When monoclinic Cs2AgP2O7 (Cc, #9) is calculated with r2SCAN, the Bader partial charge averaged over Cs sites is 0.91 e, the Bader partial charge averaged over Ag sites is 1.05 e, the Bader partial charge averaged over P sites is 3.84 e and the Bader partial charge averaged over O sites is -1.51 e.